Simulation summary

| Formula | Case | Method | Remark | Result |
|---|---|---|---|---|
| non-crystalline Ta3N5 | reaction Ta-N + HCl → Ta-Cl + H-N of one molecule with one Ta-N bond, reaction at one typical 2.12 Å bond, where the attacked Ta has 6 N ligands and the departing N binds 4 Ta at 88°, 99° and 171° to that bond | r2SCAN+rVV10 | this method missed its lab check on reaction energies; a learned potential made the glass; other bonds change too; the search is unsure in glasses with a metal; the molecule splits at another bond first; the attacked bond doesn't fully break | free energy of reaction (each gas at 1 bar, 25 °C) 2.08 eV; free energy of reaction (each gas at 1 bar, 400 °C) 2.72 eV; free energy of reaction (each gas at 1 bar, 900 °C) 3.54 eV |
| bare m-HfO2(-111) surface with HBr added (0.8 per nm²) | recoil ejection of HfBr from the surface, single trajectory, E_recoil = 22.89 eV, HfBr with its bridging ligands kicked collectively along the outward normal, 6 Hf–O + 2 Br–Hf bonds to the surface, Hf depth 2.03 Å below the top atom, cell area 1.31 nm², 0 K | r2SCAN molecular dynamics | - | gain in potential energy (at 13.3 fs) 1.98 eV; gain in potential energy (at 26.8 fs) 4.46 eV; gain in potential energy (at 40.3 fs) 6.34 eV; gain in potential energy (at 56.8 fs) 8.68 eV; gain in potential energy (at 74.8 fs) 10.22 eV; gain in potential energy (at 94.3 fs) 11.61 eV |
| amorphous InGaZnO4 (a-InGaZnO4) | Zn atom (bonded to 5 O; 2.72 Å from the defect) at an O vacancy holding one H (charge -1; as H on metal; the missing O was bonded to 2 In and 1 Zn; nearest metals In at 1.8 Å, In at 1.9 Å, Zn at 2.2 Å, Ga at 2.8 Å and Ga at 3.0 Å) | LAK on r2SCAN geometries | such values missed their lab check; a learned potential made the glass; the structure isn't a minimum in HSE06; it may ionize in a larger cell; metals trap two of the electrons, and in HSE06 such forms are almost never as stable as charge +1 | quadrupole coupling C_Q of ⁶⁷Zn 12.2 MHz |
| AbC AcB-stacked ZrSSe on SnS2, with ZrSSe ordered Se-Zr-S from the bottom | bottom-up stacking notation, uppercase anions, strained into a commensurate 1×1 cell | optB86b-vdW | not checked against measurements | valence band maximum relative to the vacuum above -5.901 eV; conduction band minimum relative to the vacuum above -5.417 eV |